| crystal | symmetry | functional | result |
|---|---|---|---|
| LaYPS | R3m | r2SCAN | ħω_p (intraband, unscreened) 4.63 eV; energy of the lowest plasmon mode 1.67 eV; width Δ(ħω) of the transparency band above the plasmon 0.48 eV; opaque-surface solar absorptance α_sol 53 %; luminous transmittance of a 10 nm thick film 78 %; hyperbolic bandwidth 0.00 eV |
| orthorhombic Ni4GeSb | Cmcm | r2SCAN | ħω_p (intraband, unscreened) 3.54 eV; smallest principal Drude plasma energy ħω_p 2.98 eV; energy of the lowest plasmon mode 17.48 eV; plasmonic quality factor −ε_1/ε_2 at 633 nm 0.51; opaque-surface solar absorptance α_sol 39 %; luminous transmittance of a 10 nm thick film 31 % |
| rhombohedral CaLa2Y2 | R-3m | r2SCAN | ħω_p (intraband, unscreened) 2.37 eV; smallest principal Drude plasma energy ħω_p 2.10 eV; energy of the lowest plasmon mode 10.51 eV; plasmonic quality factor −ε_1/ε_2 at 633 nm 0.24; opaque-surface solar absorptance α_sol 41 %; luminous transmittance of a 10 nm thick film 25 % |
| TiVPt2 | P4/mmm | r2SCAN | ħω_p (intraband, unscreened) 4.03 eV; energy of the lowest plasmon mode 12.27 eV; plasmonic quality factor −ε_1/ε_2 at 633 nm 0.15; opaque-surface solar absorptance α_sol 39 %; luminous transmittance of a 10 nm thick film 16 %; average interband dielectric loss factor ε″ over the 800–2500 nm band 38 |
| La4Bi2O | I4/mmm | r2SCAN+rVV10 | ħω_p (intraband, unscreened) 2.76 eV; smallest principal Drude plasma energy ħω_p 2.05 eV; energy of the lowest plasmon mode 8.92 eV; opaque-surface solar absorptance α_sol 57 %; luminous transmittance of a 10 nm thick film 43 %; hyperbolic bandwidth 0.00 eV |
| orthorhombic V2MoCr3 | Cmmm | r2SCAN | ħω_p (intraband, unscreened) 5.71 eV; smallest principal Drude plasma energy ħω_p 5.20 eV; energy of the lowest plasmon mode 10.68 eV; opaque-surface solar absorptance α_sol 41 %; luminous transmittance of a 10 nm thick film 12 %; hyperbolic bandwidth 0.00 eV |
| Zr2FeCo | P4/mmm | r2SCAN | ħω_p (intraband, unscreened) 5.08 eV; energy of the lowest plasmon mode 16.45 eV; opaque-surface solar absorptance α_sol 46 %; luminous transmittance of a 10 nm thick film 21 %; hyperbolic bandwidth 0.00 eV; average interband dielectric loss factor ε″ over the 800–2500 nm band 17 |
| monoclinic BaPt2BiSb | P21/m | r2SCAN+rVV10 | ħω_p (intraband, unscreened) 3.94 eV; smallest principal Drude plasma energy ħω_p 2.66 eV; energy of the lowest plasmon mode 11.94 eV; plasmonic quality factor −ε_1/ε_2 at 633 nm 0.28; opaque-surface solar absorptance α_sol 44 %; luminous transmittance of a 10 nm thick film 42 % |
| CrAlB4 | Immm | r2SCAN | ħω_p (intraband, unscreened) 2.72 eV; smallest principal Drude plasma energy ħω_p 1.87 eV; opaque-surface solar absorptance α_sol 53 %; luminous transmittance of a 10 nm thick film 33 %; hyperbolic bandwidth 0.00 eV; average interband dielectric loss factor ε″ over the 800–2500 nm band 24 |
| AmAgZnP2 | P3m1 | r2SCAN | ħω_p (intraband, unscreened) 3.01 eV; smallest principal Drude plasma energy ħω_p 2.68 eV; energy of the lowest plasmon mode 15.09 eV; opaque-surface solar absorptance α_sol 63 %; luminous transmittance of a 10 nm thick film 44 %; hyperbolic bandwidth 0.00 eV |
| Ti6ZnGa2 | C2/m | r2SCAN | ħω_p (intraband, unscreened) 2.80 eV; smallest principal Drude plasma energy ħω_p 1.63 eV; energy of the lowest plasmon mode 16.38 eV; opaque-surface solar absorptance α_sol 44 %; luminous transmittance of a 10 nm thick film 18 %; hyperbolic bandwidth 0.00 eV |
| trigonal CaMgAu2Al2 | P-3m1 | r2SCAN | ħω_p (intraband, unscreened) 5.95 eV; smallest principal Drude plasma energy ħω_p 3.42 eV; energy of the lowest plasmon mode 8.34 eV; plasmonic quality factor −ε_1/ε_2 at 633 nm 0.66; opaque-surface solar absorptance α_sol 34 %; luminous transmittance of a 10 nm thick film 35 % |
| rhombohedral Ba3RhPt6B2 | R-3m | r2SCAN | ħω_p (intraband, unscreened) 2.89 eV; smallest principal Drude plasma energy ħω_p 2.53 eV; energy of the lowest plasmon mode 16.63 eV; plasmonic quality factor −ε_1/ε_2 at 633 nm 0.01; opaque-surface solar absorptance α_sol 44 %; luminous transmittance of a 10 nm thick film 29 % |
| Sc3NiIn5 | P-62m | r2SCAN | ħω_p (intraband, unscreened) 2.56 eV; smallest principal Drude plasma energy ħω_p 2.26 eV; energy of the lowest plasmon mode 12.76 eV; opaque-surface solar absorptance α_sol 46 %; luminous transmittance of a 10 nm thick film 27 %; hyperbolic bandwidth 0.00 eV |
| monoclinic NiIr5Ga6 | P2/m | r2SCAN | ħω_p (intraband, unscreened) 5.14 eV; smallest principal Drude plasma energy ħω_p 4.04 eV; energy of the lowest plasmon mode 20.48 eV; plasmonic quality factor −ε_1/ε_2 at 633 nm 0.01; opaque-surface solar absorptance α_sol 42 %; luminous transmittance of a 10 nm thick film 32 % |
| orthorhombic Sc5WRu6 | Cmmm | r2SCAN | ħω_p (intraband, unscreened) 5.43 eV; smallest principal Drude plasma energy ħω_p 5.27 eV; energy of the lowest plasmon mode 11.70 eV; opaque-surface solar absorptance α_sol 44 %; luminous transmittance of a 10 nm thick film 19 %; hyperbolic bandwidth 0.00 eV |